Calculations on Si-O bond breaking by HF$_2$⁻(aq) in SiO$_2$ modeled as a SiF$_3$-OSiH$_3$ cluster (explicit solvation by 2 further H2O, 1 mol dm⁻³ etchant, by an associative mechanism) with ωB97M-V/C-PCM//B3LYP-D4 (remark: this method missed its lab check; the change with temperature is unreliable; rough, as its top isn't a saddle) yield a log10 of the reaction rate per bond in 1/s from the Eyring equation at 80 °C with 1 M etchant of 7.0.
Calculations on the reaction Mo(CH2CHCHCH2)3* → Mo(CH2CHCHCH2)2(CH2CHCCH2)* + H* on Mo(110) precovered with 11.4 O per nm² (1.75 nm² cell) with harmonic transition-state theory on r²SCAN+rVV10//rev-vdW-DF2 (remark: the same calculation in rev-vdW-DF2 missed its lab check on clean surfaces' barriers; the layer has a lower arrangement that the search missed; the barrier may be far too high, as the path may not begin at the reactant's lowest pose; the layer rearranges into a higher form than its reference, and a lower one may exist; may be too fast, as any rise to the separated fragments isn't counted) yield a log10 k$_f$(200 °C) in s⁻¹ of -0.3, a log10 k$_f$(300 °C) in s⁻¹ of 2.1 and a log10 k$_f$(400 °C) in s⁻¹ of 3.8.
With HSE, we obtain for N substituting for Si, plus added H, near the SiO$_2$/Si(001) interface in structural model 3 (3.9 Å on the silicon side of interface no. 1) (remark: one site in one model; shallow levels aren't counted) a most stable charge state over the full Si bandgap of 0.00 e.
With transition-state theory with Eckart tunneling on ωB97M-V//ωB97X-D3(BJ), we obtain for the gas-phase protolysis PtH(CH3)(cod) + H2 → PtH2(cod) + CH4 (cod: 1,5-cyclooctadiene) (remark: this method missed its lab check on rates) a log10 per-collision reaction probability (HPL, 100 °C) of -17.7, a log10 per-collision reaction probability (HPL, 200 °C) of -14.8, a log10 per-collision reaction probability (HPL, 300 °C) of -12.9 and a log10 per-collision reaction probability (HPL, 400 °C) of -11.6.
Calculations on a complex of sodium replacing magnesium and a magnesium vacancy in periclase (MgO) (charge 0, spin 3/2, about Cs symmetry, nucleus: Mg with 6 O at 2.00 to 2.22 Å, 4.7 Å from the atom with the most spin) with HSE yield an e²qQ/h for ²⁵Mg of 5.33 MHz, a η$_{EFG}$ of 0.12, a net spin within the atom's Voronoi cell of 0.007 electrons, a spin-up minus spin-down s occupation in the atom's PAW sphere of -0.002 electrons, a p-orbital spin population in the atom's PAW sphere of 0.001 electrons and a d contribution to the site's PAW-sphere spin magnetisation of 0.003 electrons.
With r²SCAN+rVV10, we obtain for a freestanding (011)-oriented ZrO$_2$ thin film 4 cation layers thick, cut from the ferroelectric orthorhombic Pca2_1 phase (c as the polar axis, uptake of 3 H$_2$O per surface plus transfer of 1 H⁺ from the positive to the negative surface, cell area 38 Å²) (remark: not checked against measurements) a ⟨d$_M$–O⟩ for μ_2-O at the positive polar surface of 2.01 Å and an average Bader charge of 2-fold coordinated O on the positive polar surface of -1.28 e.
Calculations on gaseous CuCl(PMe3) (name: chloro(trimethylphosphine)copper) with G0W0@ωB97X-D3(BJ)//ωB97X-D3(BJ) (remark: not checked against measurements) yield an IE of occupied level 13, numbered from the top with degenerate levels merged of 22.2 eV, an IE of occupied level 14, numbered from the top with degenerate levels merged of 23.5 eV and an IE of occupied level 15, numbered from the top with degenerate levels merged of 25.4 eV.
With DD-r²SCAN, we obtain for a complex of titanium replacing aluminum and hydrogen at an interstitial site in wurtzite AlN (spin magnetic moments of 0 and 1 μB in charge states +2 and +1, respectively, metastable in charge state +1) (remark: one charge is never the lowest (negative U); the pair isn't bound at some charges) a configuration coordinate displacement ΔQ for the +2/+1 transition of 1.14 amu^½ Å and a maximum displacement of any atom between the q = +2 and q = +1 geometries of 0.10 Å.
Calculations on the band of the O-H stretch of OH bonded to Si (one mode per cell) at the reacting site after the step O-SiMe3* + SiCl4 → O-SiCl3* + SiMe3Cl (earlier: SiMe3(NMe2) binds at O-H and loses NMe2 as HNMe2) on hydroxylated α-cristobalite SiO$_2$(101) (single silanols, 4.9 OH/nm²) (cell area 1.6 nm²) with GGA-PBEsol (remark: not checked against measurements; the product may have lower forms; rough, from few k-points) yield an IR intensity per cell summed over both in-plane directions of 7.6 km/mol.
With HSE, we obtain for a complex of zirconium replacing hafnium and nitrogen at an interstitial site in baddeleyite-type HfO$_2$ (charge +2, spin 1/2, about C1 symmetry, nucleus: Zr with 7 O at 2.07 to 2.29 Å and 1 N at 2.40 Å, part of the defect, 2.4 Å from the atom with the most spin) (remark: the isotropic part is numerically unsure by about 3 MHz; the isotropic part lacks core polarization) an isotropic ⁹¹Zr HFCC of 5.72 MHz.
Calculations on an O atom (bonded to 3 Ga at 1.83 to 1.88 Å) in amorphous In-Ga oxide (In:Ga = 1:2) (defect-free, quenched sample 5) with LAK on r²SCAN geometries (remark: such values missed their lab check; a learned potential made the glass) yield a C_Q (e²qQ/h) of ¹⁷O of 5.01 MHz.
With r²SCAN, we obtain for interstitial O near the interface of Hf0.5Zr0.5O2/SiO2 on Si(001) (1.5 Å into the amorphous SiO2 from interface 2, the first interface of SiO2 with Hf0.5Zr0.5O2, bonded to 1 O + 1 Si at charge 0, bonded to 2 Si at charge -2) (remark: one site in one model; one charge is only metastable; the defect moves or rebonds away from this site; not converged with the cell's size; its depth differs with its charge; the same calculation in HSE06 missed its lab check) an E(-1/-2) − E$_V$, with E$_V$ of Si of -1.49 eV.
Calculations on an In atom (bonded to 6 O at 2.04 to 2.41 Å) in amorphous In-Zn oxide (In:Zn = 5:1) (defect-free, quenched sample 7) with LAK on r²SCAN geometries (remark: such values missed their lab check, which had only other elements; a learned potential made the glass) yield a quadrupole coupling constant C_Q of ¹¹⁵In of -288 MHz.
With PBEsol on rescaled r²SCAN geometries, we obtain for an unsupported 2.91-nm-thick nanosheet with (110) faces, made of osmium silicide OsSi in Pm-3m, cubic (number of atomic layers: 14, T: 300 K, transport axis: [001]) (remark: not checked against measurements) a ballistic conductance normalised to width of 20.6 G₀/nm, a Sharvin conductance per unit area of 0.549 ×10¹⁵ S/m², a ratio of ballistic conductance per cross-sectional area to that of the bulk of 1.23 and a bulk-normalized conductivity (CRTA, same τ as bulk) of 0.870.
Calculations on splitting of SiIOCH(CH$_3$)$_2$* into CH$_3$CH(CH$_3$)O* + SiI* on the mixed silicon/titanium-terminated Ti$_5$Si$_3$(0001) surface with r²SCAN+rVV10//rev-vdW-DF2 (remark: the same calculation in rev-vdW-DF2 missed its lab check; run without spin, with rev-vdW-DF2's change with spin added; the program warned about an electronic state; the barrier may be too low, as DFT didn't follow the whole path) yield a forward activation barrier from the adsorbed reactant of 0.63 eV.
Calculations on a complex of carbon replacing arsenic and oxygen replacing arsenic in zinc blende AlAs (charge 0, Cs symmetry, local vibrational mode: the 12th highest of 12 found about its light atoms, in a phonon gap) with r²SCAN (remark: its lab check passed, but had no case like this; further local modes may be missing) yield a harm. freq. of 240 1/cm and a harmonic vibrational frequency with ¹⁸O substituted for ¹⁶O at the defect O atom of 238 1/cm.